{"formula": "Cs2TcI4Cl2", "sg": "I4/mmm", "case": "(101) surface", "xc": "the study of adsorption in HSE06+D4 (starting from r²SCAN+rVV10's structures)", "energy of adsorption of CO from the D4-corrected HSE06 hybrid functional [eV]": -0.19}
{"formula": "In2Ga3P3S3(010) surface", "sg": "Pmm2, #25", "xc": "the study of adsorption in HSE06+D4 (starting from r²SCAN's structures)", "energy of adsorption of CO from the D4-corrected HSE06 hybrid functional [eV]": -0.52}
{"formula": "Ag2SnTe2Se(100) surface", "sg": "Cmc21, #36", "xc": "the study of adsorption in HSE06+D4 (starting from r²SCAN+rVV10's structures)", "energy of adsorption of CO from the D4-corrected HSE06 hybrid functional [eV]": -0.21}
{"formula": "α-SnO", "sg": "P4/nmm", "case": "(001) surface", "xc": "the study of adsorption in HSE06+D4 (starting from r²SCAN+rVV10's structures)", "energy of adsorption of CO from the D4-corrected HSE06 hybrid functional [eV]": -0.20}
{"formula": "Ba2Ag2HfSe5(100) surface", "sg": "C2/m, #12", "case": "slab: large", "xc": "the study of adsorption in HSE06+D4 (starting from r²SCAN+rVV10's structures)", "energy of adsorption of CO from the D4-corrected HSE06 hybrid functional [eV]": -0.29}
{"formula": "SiTeS", "sg": "C2/m", "case": "(10-1) surface, slab: large", "xc": "the study of adsorption in HSE06+D4 (starting from r²SCAN+rVV10's structures)", "energy of adsorption of CO from the D4-corrected HSE06 hybrid functional [eV]": -0.14}
{"formula": "Ti5B6", "sg": "Cmmm", "case": "(010) surface", "xc": "the study of adsorption in HSE06+D4 (starting from r²SCAN's structures)", "energy of adsorption of CO from the D4-corrected HSE06 hybrid functional [eV]": -4.04}
{"formula": "cubic perovskite RbPaO3(100) surface", "xc": "the study of adsorption in HSE06+D4 (starting from r²SCAN's structures)", "energy of adsorption of CO from the D4-corrected HSE06 hybrid functional [eV]": -0.47}
{"formula": "Nb2Ru3Ge2", "sg": "R3m", "case": "(11-20) surface", "xc": "the study of adsorption in HSE06+D4 (starting from r²SCAN's structures)", "energy of adsorption of CO from the D4-corrected HSE06 hybrid functional [eV]": -2.85}
{"formula": "AgZn2InTe4", "sg": "I-42m", "case": "(102) surface, slab: large", "xc": "the study of adsorption in HSE06+D4 (starting from r²SCAN+rVV10's structures)", "energy of adsorption of CO from the D4-corrected HSE06 hybrid functional [eV]": -0.33}
{"formula": "KUBr6(11-20) surface", "sg": "R-3, #148", "xc": "the study of adsorption in HSE06+D4 (starting from r²SCAN+rVV10's structures)", "energy of adsorption of CO from the D4-corrected HSE06 hybrid functional [eV]": -0.30}
{"formula": "BeGeAsP(010) surface", "sg": "Cc, #9", "xc": "the study of adsorption in HSE06+D4 (starting from r²SCAN's structures)", "energy of adsorption of CO from the D4-corrected HSE06 hybrid functional [eV]": -0.86}
{"formula": "chalcopyrite AgGaS2", "sg": "I-42d", "case": "(110) surface", "xc": "the study of adsorption in HSE06+D4 (starting from r²SCAN's structures)", "energy of adsorption of CO from the D4-corrected HSE06 hybrid functional [eV]": -0.39}
{"formula": "Mg4ZnSe5(11-20) surface", "sg": "R3m, #160", "xc": "the study of adsorption in HSE06+D4 (starting from r²SCAN's structures)", "energy of adsorption of CO from the D4-corrected HSE06 hybrid functional [eV]": -0.56}
{"formula": "AuCd-type MoIr(100) surface", "xc": "the study of adsorption in HSE06+D4 (starting from r²SCAN's structures)", "energy of adsorption of CO from the D4-corrected HSE06 hybrid functional [eV]": -2.44}
{"formula": "InVCl3(0001) surface", "sg": "R-3, #148", "xc": "the study of adsorption in HSE06+D4 (starting from r²SCAN+rVV10's structures)", "energy of adsorption of CO from the D4-corrected HSE06 hybrid functional [eV]": -0.15}
{"formula": "Bi2Se3(001) surface", "sg": "C2/m, #12", "xc": "the study of adsorption in HSE06+D4 (starting from r²SCAN+rVV10's structures)", "energy of adsorption of CO from the D4-corrected HSE06 hybrid functional [eV]": -0.14}
{"formula": "GaAs3O6(010) surface", "sg": "Cmc21, #36", "xc": "the study of adsorption in HSE06+D4 (starting from r²SCAN+U's structures)", "energy of adsorption of CO from the D4-corrected HSE06 hybrid functional [eV]": -0.18}
{"formula": "Mg3Si2Se6(10-10) surface", "sg": "P-31c, #163", "case": "slab: large", "xc": "the study of adsorption in HSE06+D4 (starting from r²SCAN+rVV10's structures)", "energy of adsorption of CO from the D4-corrected HSE06 hybrid functional [eV]": -0.51}
{"formula": "Sr2Rh3Sn(10-11) surface", "sg": "R-3m, #166", "xc": "the study of adsorption in HSE06+D4 (starting from r²SCAN's structures)", "energy of adsorption of CO from the D4-corrected HSE06 hybrid functional [eV]": -2.93}
{"formula": "Sc3RhO6(111) surface", "sg": "Ia-3, #206", "xc": "the study of adsorption in HSE06+D4 (starting from r²SCAN's structures)", "energy of adsorption of CO from the D4-corrected HSE06 hybrid functional [eV]": -1.89, "energy of adsorption of H2O from the D4-corrected HSE06 hybrid functional [eV]": -1.36, "HSE06-D4 relative adsorption energy ΔΔE_ads(CO − H2O) [eV]": -0.53}
{"formula": "AgCuAl2Te4", "sg": "I-4", "case": "(100) surface", "xc": "the study of adsorption in HSE06+D4 (starting from r²SCAN's structures)", "energy of adsorption of CO from the D4-corrected HSE06 hybrid functional [eV]": -0.77}
{"formula": "SnGeO3(0001) surface", "sg": "R-3, #148", "xc": "the study of adsorption in HSE06+D4 (starting from r²SCAN+rVV10's structures)", "energy of adsorption of CO from the D4-corrected HSE06 hybrid functional [eV]": -0.13}
{"formula": "MgHgSn2P4", "sg": "I-4", "case": "(100) surface", "xc": "the study of adsorption in HSE06+D4 (starting from r²SCAN's structures)", "energy of adsorption of CO from the D4-corrected HSE06 hybrid functional [eV]": -0.49}
{"formula": "Sr2Bi2Se5(100) surface", "sg": "Pnma, #62", "case": "slab: large", "xc": "the study of adsorption in HSE06+D4 (starting from r²SCAN+rVV10's structures)", "energy of adsorption of CO from the D4-corrected HSE06 hybrid functional [eV]": -0.36}
{"formula": "Rb3GeSe3(010) surface", "sg": "C2/c, #15", "xc": "the study of adsorption in HSE06+D4 (starting from r²SCAN+rVV10's structures)", "energy of adsorption of CO from the D4-corrected HSE06 hybrid functional [eV]": -0.29}
{"formula": "MoAlB MAB phase(010) surface", "sg": "Cmcm, #63", "xc": "the study of adsorption in HSE06+D4 (starting from r²SCAN's structures)", "energy of adsorption of CO from the D4-corrected HSE06 hybrid functional [eV]": -1.94}
{"formula": "Sc2TiO5", "sg": "Cmc21", "case": "(110) surface", "xc": "the study of adsorption in HSE06+D4 (starting from r²SCAN's structures)", "energy of adsorption of CO from the D4-corrected HSE06 hybrid functional [eV]": -0.46}